crystal; space group; method; RPBE molecular adsorption energy of N2 [eV]
Li2IrSi3(10-10) surface; P6_3/mmc, #194; RPBE; -0.10
Mn5Co6Al(010) surface; Cmmm, #65; RPBE; -0.31